First-principles data

Mg3SiPN5 (P21, no. 4) / r2SCAN+rVV10 / heat of formation: -1.24 eV/atom
Y2Fe3CoSi4 (P-4m2, no. 115) / r2SCAN / heat of formation: -0.60 eV/atom
MnIrGa2 (I4/mmm, no. 139) / PBEsol / heat of formation: -0.26 eV/atom
MoP2O6 (P21/m, no. 11) / r2SCAN / heat of formation: -2.07 eV/atom